According to r²SCAN, hydrogen interstitial near the interface between orthorhombic Hf₀.₅Zr₀.₅O₂(100) and amorphous SiO₂ (z = 2.7 Å into a-SiO₂ (z = 0 at interface 2), nearest bonded atoms 1 O at q = +1, 1 Si and 1 Zr at q = -1) (remark: one site in one model; shallow levels aren't counted; its depth differs with its charge) has a preferred charge state with EF at the top of the valence band of orthorhombic Hf₀.₅Zr₀.₅O₂ of 1 e and a favored charge state at EF = EC of orthorhombic Hf₀.₅Zr₀.₅O₂ of -1 e.